Crystal  Symmetry  System  Method  Remark  Result
Co2Ru2YLaB4  C222  -  PBEsol  -  lowest zone-center optical phonon frequency (negative if imaginary) 117.7 cm⁻¹
CuGeF6  P-1  biaxial ε∥ = -1%, (001) plane  r2SCAN  -  lowest zone-center optical phonon frequency (negative if imaginary) 123.6 cm⁻¹
Ag4ScY  C2/m  -  r2SCAN  -  lowest zone-center optical phonon frequency (negative if imaginary) 76.39 cm⁻¹
InAgSiSe4  I-4  -  r2SCAN  -  lowest zone-center optical phonon frequency (negative if imaginary) 45.38 cm⁻¹; Tr(κL)/3 at room temperature 1.988 W/mK; κph(300 K) perpendicular to the c axis 2.022 W/mK; κL along the c axis at room temperature 1.922 W/mK; mean κ_lat of the monoisotopic crystal at room temperature 2.006 W/mK
2H-GaAs  -  -  PBEsol  -  lowest zone-center optical phonon frequency (negative if imaginary) 54.03 cm⁻¹
ordered In0.5Ga0.5S  Pmn2_1  uniaxial strain ε = -2.4% along [010]  PBEsol  doubtful: it relaxed to a cell whose proportions differ from the given one's by over 8%  lowest zone-center optical phonon frequency (negative if imaginary) 47.71 cm⁻¹; Tr(κL)/3 at room temperature 5.376 W/mK; mean κ_lat of the monoisotopic crystal at room temperature 5.415 W/mK
MgBa3O  Pm-3m  biaxial ε∥ = +2%, (001) plane  SevenNet-0 (machine-learned potential)  -  lowest zone-center optical phonon frequency (negative if imaginary) 50.19 cm⁻¹
FePdOTe  P4/nmm  uniaxial strain ε = -1% along [110]  MACE-MPA-0 (machine-learned potential)  doubtful: this method may have relaxed the cell to another structure than the given one  lowest zone-center optical phonon frequency (negative if imaginary) 36.55 cm⁻¹
NiFeTiSi2  I-4m2  -  HSE06  -  lowest zone-center optical phonon frequency (negative if imaginary) 160.4 cm⁻¹
Sn6S5Se  P-3m1  in the Pb6S5Se lattice  r2SCAN  -  lowest zone-center optical phonon frequency (negative if imaginary) -112.5 cm⁻¹
Sc2Se3  R-3c  -  PBEsol  -  lowest zone-center optical phonon frequency (negative if imaginary) 72.22 cm⁻¹
Pd5Sn7  I4mm  -  PBEsol  -  lowest zone-center optical phonon frequency (negative if imaginary) 56.18 cm⁻¹
Sr2PdZn  R3m  -  PBEsol  -  lowest zone-center optical phonon frequency (negative if imaginary) 71.93 cm⁻¹
PdLaSi  P-6m2  uniaxial strain ε = +1.2% along [1-100]  r2SCAN  -  lowest zone-center optical phonon frequency (negative if imaginary) 95.88 cm⁻¹
Hf2BC  Amm2  -  HSE06  -  lowest zone-center optical phonon frequency (negative if imaginary) 155.7 cm⁻¹
V4MoSc  F-43m  in the ScMoCr4 lattice  PET-OMat-S (machine-learned potential)  -  lowest zone-center optical phonon frequency (negative if imaginary) 162.4 cm⁻¹